DFT results

Q: What does PET-MAD-S 1.6 (machine-learned potential) give for a neutral boron interstitial (B_{i}) in cubic Ti3ZnN (Pm-3m) (35-atom cell, chemical potentials of the pure elements)?
A: The formation energy E_f is -0.05 eV.

Task: estimate the r2SCAN result for a neutral hydrogen interstitial (H_{i}) in tetragonal BeZnTe2 (P-4m2) (32-atom cell, chemical potentials of the pure elements).
Answer: formation energy E_f 1.80 eV

Task: estimate the MACE-MPA-0+D3(BJ) (machine-learned potential) result for a neutral oxygen interstitial (O_{i}) in trigonal Hf5SSe9 (P3m1) (45-atom cell, chemical potentials of the pure elements).
Answer: formation energy E_f -2.07 eV

Task: estimate the r2SCAN+D4 result for a neutral H interstitial in AgCu4Zn8 (C2/m) (26-atom cell, from the pure elements).
Answer: formation energy E_f 0.76 eV

Task: estimate the PBEsol result for a neutral vacant aluminum site (Va_{Al}) in trigonal W5AlN6 (P3m1) (48-atom cell, chemical potentials of the pure elements).
Answer: formation energy E_f 4.60 eV

Q: What does r2SCAN give for neutral interstitial yttrium (Y_{i}) in tetragonal YZnGa2 (P4/mmm) (32-atom cell, chemical potentials of the pure elements)?
A: The formation energy E_f is -0.81 eV.

Q: What does PBEsol give for a neutral Ga-on-Ag antisite (site 2 of 2) in Ag6ZnGa5 (C2/m) (36-atom cell, from the pure elements)?
A: The formation energy E_f is 0.14 eV.

Task: estimate the PBEsol result for a neutral iridium antisite on the zinc site (Ir_{Zn}) (site 3 of 4) in orthorhombic IrCuZn6 (Pmm2) (32-atom cell, chemical potentials of the pure elements).
Answer: formation energy E_f 0.22 eV